At the DFT (LDA) level, GeSi<sub>2</sub>Ti<sub>3</sub>V<sub>3</sub> (P-6, hexagonal) shows an electronic density of states near the Fermi level (within about 0.2 eV) of 1.176 states/eV per atom and a largest atomic spin magnetic moment of 0.000 μ_B.

At the DFT (LDA) level, CGeSn<sub>2</sub> (P-6m2, hexagonal) shows an electronic density of states near the Fermi level (within about 0.2 eV) of 0.694 states/eV per atom, an elastic tensor component C<sub>11</sub> of 78.17 GPa, an elastic tensor component C<sub>12</sub> of 126.2 GPa, an elastic tensor component C<sub>13</sub> of 34.12 GPa, an elastic tensor component C<sub>33</sub> of 51.28 GPa and an elastic tensor component C<sub>44</sub> of -3.80 GPa.

According to DFT-PBEsol, CuNb (R-3m, rhombohedral) has an electronic density of states near the Fermi level (within about 0.2 eV) of 0.856 states/eV per atom and a mean Fermi speed of 5.354 10⁵ m/s.

According to WC, Ge<sub>3</sub>Ni<sub>2</sub>Pt<sub>2</sub>Si (Pm, monoclinic) has an electronic density of states near the Fermi level (within about 0.2 eV) of 0.337 states/eV per atom.

At the PW91 level, CoFeMn<sub>2</sub> (P4mm, tetragonal) (+0.75% biaxial strain in the (110) plane) shows an electronic density of states near the Fermi level (within about 0.2 eV) of 0.935 states/eV per atom, a mean Fermi speed of 1.925 10⁵ m/s, a degree of spin polarisation around E<sub>F</sub> of 55.34 % and a largest atomic spin magnetic moment of 2.620 μ_B.

According to DFT (LDA), PtPdTe2Se2 (Pm) (at 0.5 GPa) has an electronic density of states near the Fermi level (within about 0.2 eV) of 0.423 states/eV per atom.

At the DFT-PBE level, WMoN2 (P3m1) shows an electronic density of states near the Fermi level (within about 0.2 eV) of 0.678 states/eV per atom, a mean Fermi speed of 3.508 10⁵ m/s, a Drude plasma energy ħω_p averaged over directions of 5.002 eV, an in-plane Drude plasma frequency of 4.440 eV, a ħω_p,c of 5.969 eV and a ⟨ρλ⟩ (orientational average) of 9.339 10⁻¹⁶ Ω m².

At the DFT-PBE level, Co<sub>4</sub>PSn (P-6m2, hexagonal) (at 4 GPa) shows an electronic density of states near the Fermi level (within about 0.2 eV) of 0.980 states/eV per atom, a degree of spin polarisation around E<sub>F</sub> of -7.14 % and a largest atomic spin magnetic moment of 0.495 μ_B.

According to DFT-PBEsol, AgAu<sub>4</sub>In<sub>2</sub>Sn (Pmm2, orthorhombic) (-2.25% uniaxial strain along [100]) has an electronic density of states near the Fermi level (within about 0.2 eV) of 0.318 states/eV per atom, a strain-induced change in total energy of 1.407 meV per atom and a uniaxial stress (tension positive) of -0.997 GPa.

At the DFT-PBEsol level, C<sub>2</sub>NbSi (R3m, rhombohedral) (+2.25% shear strain between [1-100] and [11-20]) shows an electronic density of states near the Fermi level (within about 0.2 eV) of 0.463 states/eV per atom and a mean Fermi speed of 3.363 10⁵ m/s.

At the DFT (LDA) level, antiperovskite Fe<sub>3</sub>NRh (Pm-3m, cubic) (-0.5% biaxial strain in the (001) plane) shows an electronic density of states near the Fermi level (within about 0.2 eV) of 1.169 states/eV per atom, a degree of spin polarisation around E<sub>F</sub> of -17.18 % and a largest atomic spin magnetic moment of 2.374 μ_B.

At the rev-vdW-DF2 level, AuBiH<sub>4</sub> (Cmmm, orthorhombic) shows an electronic density of states near the Fermi level (within about 0.2 eV) of 0.236 states/eV per atom.

At the rSCAN level, C<sub>2</sub>N<sub>3</sub>Nb<sub>5</sub> (R-3m, rhombohedral) (-1.2% biaxial strain in the (0001) plane) shows an electronic density of states near the Fermi level (within about 0.2 eV) of 0.403 states/eV per atom.

According to DFT (LDA), C<sub>2</sub>NbTa (P4/mmm, tetragonal) has an electronic density of states near the Fermi level (within about 0.2 eV) of 0.341 states/eV per atom and a mean Fermi speed of 8.401 10⁵ m/s.

According to DFT-r2SCAN, RhRu (C2, monoclinic) (at 8 GPa) has an electronic density of states near the Fermi level (within about 0.2 eV) of 0.887 states/eV per atom.

According to revPBE, AlB2-type MgB2 (P6/mmm) has an electronic density of states near the Fermi level (within about 0.2 eV) of 0.236 states/eV per atom and a mean Fermi speed of 8.310 10⁵ m/s.

According to r2SCAN+rVV10, Al<sub>2</sub>GaMn<sub>2</sub>Si (P4mm, tetragonal) has an electronic density of states near the Fermi level (within about 0.2 eV) of 0.334 states/eV per atom, a degree of spin polarisation around E<sub>F</sub> of -14.37 % and a largest atomic spin magnetic moment of 2.272 μ_B.

According to DFT-PBEsol, Si<sub>2</sub>TaTi (P-6m2, hexagonal) (+1.2% uniaxial strain along [001]) has an electronic density of states near the Fermi level (within about 0.2 eV) of 0.432 states/eV per atom and a mean Fermi speed of 6.388 10⁵ m/s.

At the DFT-PBEsol level, AuCuMg₂Si₂ (F222, orthorhombic) (on the lattice of AuCuZn2Si2) shows an electronic density of states near the Fermi level (within about 0.2 eV) of 0.367 states/eV per atom.

According to DFT-PBEsol, AlBiLa<sub>2</sub>O<sub>6</sub> (P4/mmm, tetragonal) (remark: doubtful) has an electronic density of states near the Fermi level (within about 0.2 eV) of 0.300 states/eV per atom.

At the DFT-r2SCAN level, F<sub>6</sub>NbZr (Fm-3m, cubic) shows an electronic density of states near the Fermi level (within about 0.2 eV) of 1.029 states/eV per atom.

At the DFT-PBE level, B2 RuAl (Pm-3m) (+1.5% biaxial strain in the (001) plane) shows an electronic density of states near the Fermi level (within about 0.2 eV) of 0.818 states/eV per atom, a mean Fermi speed of 5.386 10⁵ m/s, a strain-induced change in total energy of 6.217 meV per atom and an average of the two in-plane principal stresses (tension taken as positive) of 4.765 GPa.

According to DFT-PBEsol, a sheet of ReSSe has an electronic density of states near the Fermi level (within about 0.2 eV) of 0.536 states/eV per atom.

According to DFT-PBE, Ba<sub>2</sub>CuS<sub>3</sub> (P-6, hexagonal) has an electronic density of states near the Fermi level (within about 0.2 eV) of 0.667 states/eV per atom, a degree of spin polarisation around E<sub>F</sub> of -40.03 % and a largest atomic spin magnetic moment of 0.330 μ_B.